Calculated properties

| formula | space group | functional | result |
|---|---|---|---|
| VRh4Zn2In | P4/mmm | r2SCAN | ε2^inter(0.5 eV) 39; ε2^inter(0.75 eV) 29; ε2^inter(1 eV) 27; ε2^inter(1.25 eV) 27; ε2^inter(1.5 eV) 27; ε2^inter(2 eV) 34 |
| InCu₂Tb₂ | P4/mbm | r2SCAN | ε2^inter(0.5 eV) 58; ε2^inter(0.75 eV) 33; ε2^inter(1 eV) 38; ε2^inter(1.25 eV) 27; ε2^inter(1.5 eV) 19; ε2^inter(2 eV) 15 |
| Al₃RuHf₃Ge₂ | P6̄2m | r2SCAN | ε2^inter(3 eV) 21; ε2^inter(5 eV) 12 |
| CoCaBN | P4/nmm | r2SCAN | ε2^inter(3 eV) 8.3; ε2^inter(5 eV) 4.0 |
| Ga₉Rh₂Y₃ | Immm | r2SCAN | ε2^inter(3 eV) 17; ε2^inter(5 eV) 11 |
| In₃MgCa₂ | Fmmm | r2SCAN | ε2^inter(0.5 eV) 102; ε2^inter(0.75 eV) 36; ε2^inter(1 eV) 16; ε2^inter(1.25 eV) 22; ε2^inter(1.5 eV) 27; ε2^inter(2 eV) 21 |
| Al₂ZnFe₅ | I4/mmm | r2SCAN | ε2^inter(0.5 eV) 100; ε2^inter(0.75 eV) 44; ε2^inter(1 eV) 31; ε2^inter(1.25 eV) 24; ε2^inter(1.5 eV) 18; ε2^inter(2 eV) 14 |
| BaAl | R-3m | r2SCAN+rVV10 | ε2^inter(3 eV) 5.2; ε2^inter(5 eV) 3.6 |
| Sc6As2TeSe3 | C2/m | r2SCAN | ε2^inter(0.5 eV) 72; ε2^inter(0.75 eV) 25; ε2^inter(1 eV) 8.9; ε2^inter(1.25 eV) 6.4; ε2^inter(1.5 eV) 4.7; ε2^inter(2 eV) 3.6 |
| AlHf₄N₂ | Cmcm | r2SCAN | ε2^inter(0.5 eV) 41; ε2^inter(0.75 eV) 33; ε2^inter(1 eV) 29; ε2^inter(1.25 eV) 22; ε2^inter(1.5 eV) 23; ε2^inter(2 eV) 17 |
| BiCu₃ | P3̄m1 | r2SCAN+rVV10 | ε2^inter(0.5 eV) 69; ε2^inter(0.75 eV) 35; ε2^inter(1 eV) 32; ε2^inter(1.25 eV) 29; ε2^inter(1.5 eV) 29; ε2^inter(2 eV) 11 |
| Y2Cu5Ga5 | Pmmm | r2SCAN | ε2^inter(3 eV) 15; ε2^inter(5 eV) 8.5 |
| Fe₂TmGe₂ | I4/mmm | r2SCAN | ε2^inter(0.5 eV) 28; ε2^inter(0.75 eV) 27; ε2^inter(1 eV) 28; ε2^inter(1.25 eV) 25; ε2^inter(1.5 eV) 24; ε2^inter(2 eV) 16 |
| Rh₆Sr₂As₅ | I4/mmm | r2SCAN | ε2^inter(0.5 eV) 51; ε2^inter(0.75 eV) 24; ε2^inter(1 eV) 23; ε2^inter(1.25 eV) 22; ε2^inter(1.5 eV) 25; ε2^inter(2 eV) 16 |
| CrHfC | P6̄2m | r2SCAN | ε2^inter(0.5 eV) 18; ε2^inter(0.75 eV) 21; ε2^inter(1 eV) 21; ε2^inter(1.25 eV) 20; ε2^inter(1.5 eV) 23; ε2^inter(2 eV) 32 |
| CeAs | Fm-3m | r2SCAN+rVV10 | ε2^inter(0.5 eV) 9.8; ε2^inter(0.75 eV) 4.0; ε2^inter(1 eV) 2.8; ε2^inter(1.25 eV) 6.3; ε2^inter(1.5 eV) 8.5; ε2^inter(2 eV) 9.5 |
| Bi₃In₂Ca | C2/c | r2SCAN+rVV10 | ε2^inter(0.5 eV) 144; ε2^inter(0.75 eV) 106; ε2^inter(1 eV) 69; ε2^inter(1.25 eV) 48; ε2^inter(1.5 eV) 34; ε2^inter(2 eV) 21 |
| RuMgP | P4/nmm | r2SCAN | ε2^inter(0.5 eV) 9.0; ε2^inter(0.75 eV) 2.5; ε2^inter(1 eV) 6.8; ε2^inter(1.25 eV) 11; ε2^inter(1.5 eV) 11; ε2^inter(2 eV) 15 |
| TaRhIr | P63/mmc | r2SCAN | ε2^inter(0.5 eV) 52; ε2^inter(0.75 eV) 37; ε2^inter(1 eV) 25; ε2^inter(1.25 eV) 20; ε2^inter(1.5 eV) 20; ε2^inter(2 eV) 26 |
| In₂Mg | C2/m | r2SCAN | ε2^inter(0.5 eV) 172; ε2^inter(0.75 eV) 84; ε2^inter(1 eV) 68; ε2^inter(1.25 eV) 51; ε2^inter(1.5 eV) 32; ε2^inter(2 eV) 13 |
| Sn₃Zn₂Sr₂ | Cmcm | r2SCAN | ε2^inter(0.5 eV) 31; ε2^inter(0.75 eV) 26; ε2^inter(1 eV) 23; ε2^inter(1.25 eV) 22; ε2^inter(1.5 eV) 24; ε2^inter(2 eV) 27 |
| BaB₂C₂ | P4/mbm | r2SCAN | ε2^inter(3 eV) 3.5; ε2^inter(5 eV) 3.6 |
| InNbTaC | P6̄m2 | r2SCAN | ε2^inter(0.5 eV) 24; ε2^inter(0.75 eV) 24; ε2^inter(1 eV) 37; ε2^inter(1.25 eV) 24; ε2^inter(1.5 eV) 14; ε2^inter(2 eV) 16 |
| Sc3RuPt2Ga3 | P-62m | r2SCAN | ε2^inter(0.5 eV) 57; ε2^inter(0.75 eV) 46; ε2^inter(1 eV) 34; ε2^inter(1.25 eV) 25; ε2^inter(1.5 eV) 16; ε2^inter(2 eV) 14 |